DFT results

crystal, system, theory, remark, NQCC C_Q for ¹⁷O [MHz]
amorphous InGaZnO4 of low density (5.53 g/cm³), "O atom (bonded to 1 In, 1 Ga and 2 Zn; 3.11 Å from the defect) at interstitial H (charge -1; as H on metal; nearest metals Zn at 1.6 Å, Zn at 1.7 Å, In at 2.3 Å, Ga at 3.3 Å and Zn at 3.5 Å)", LAK on r2SCAN geometries, such values missed their lab check; a learned potential made the glass; usually not the lowest form at this charge, 2.37